DFT results

At the mBEEF level, ordered BiInSe1.5Te1.5 (space group R3m) shows a hole conductivity effective mass (directional harmonic mean) of 0.635 m_0.